Calculated properties

According to optB88-vdW//rev-vdW-DF2, the reaction CH3C(CH2)(O)C(CH2)CH2* + O* → CH3C(CH2)(O)C(CH)CH2* + OH* on Ru(10-11) (remark: the same calculation in rev-vdW-DF2 missed its lab check) has an E_act vs. separately adsorbed reactants of 1.66 eV.
According to rev-vdW-DF2, the reaction Mo(CH2CHCH2)Cp(CO)2* + H* → MoCp(CO)2* + CH3CHCH2* on Mo(110) (remark: this method missed its lab check; only an estimate, as no saddle converged) has an E_act vs. separately adsorbed reactants of 1.66 eV.